DFT results

We ran DFT-PBEsol on a lone copper adatom at a B step on Cu(111) whose edge has aluminum in every second site (remark: the same calculation in r2SCAN+rVV10 missed its lab check on barriers; the added element's arrangement is assumed) and found that its upper-terrace surface diffusion activation energy, hop mechanism is 0.067 eV, its activation energy for adatom hopping along the foot of the step is 0.388 eV, its step-edge crossing barrier for a downward hop, referenced to the adatom at the upper edge is 0.478 eV, its ESB for a descending hop (descent transition state relative to terrace transition state) is 0.383 eV, its exchange barrier for interlayer transport down the step, measured from the upper-edge site is 0.100 eV and its Ehrlich-Schwoebel (ES) barrier, exchange mechanism, as descent saddle minus terrace saddle is 0.005 eV.
We ran DFT-PBEsol on a single Ti adatom at a close-packed step of Mo(110) (remark: the same calculation in r2SCAN+rVV10 missed its lab check on barriers) and found that its upper-terrace surface diffusion activation energy, hop mechanism is 0.325 eV, its activation energy for adatom hopping along the foot of the step is 0.469 eV, its step-edge crossing barrier for a downward hop, referenced to the adatom at the upper edge is 1.301 eV, its ESB for a descending hop (descent transition state relative to terrace transition state) is 1.298 eV, its exchange barrier for interlayer transport down the step, measured from the upper-edge site is 0.776 eV and its Ehrlich-Schwoebel (ES) barrier, exchange mechanism, as descent saddle minus terrace saddle is 0.772 eV.
When a single Mo adatom at a close-packed step of Ta(110) is calculated with r²SCAN+rVV10 (remark: this method missed its lab check on barriers; the program warned about an electronic state; the slab's magnetism may be an artefact), the upper-terrace surface diffusion activation energy, hop mechanism is 0.564 eV, the step-edge crossing barrier for a downward hop, referenced to the adatom at the upper edge is 2.161 eV and the exchange barrier for interlayer transport down the step, measured from the upper-edge site is 0.343 eV.
When a single Au adatom at a B-type step on Au(111) is calculated with RPBE (remark: the same calculation in r2SCAN+rVV10 missed its lab check on barriers), the upper-terrace surface diffusion activation energy, hop mechanism is 0.097 eV, the activation energy for adatom hopping along the foot of the step is 0.258 eV, the step-edge crossing barrier for a downward hop, referenced to the adatom at the upper edge is 0.214 eV, the ESB for a descending hop (descent transition state relative to terrace transition state) is -0.074 eV, the exchange barrier for interlayer transport down the step, measured from the upper-edge site is 0.357 eV and the Ehrlich-Schwoebel (ES) barrier, exchange mechanism, as descent saddle minus terrace saddle is 0.069 eV.